m-ZrO2, Sr_Zr–Ta_Zr pair by HSE06 (remark: the host may rearrange around Sr_Zr(0)) => binding energy (positive if they attract) (between neutral defects) 3.45 eV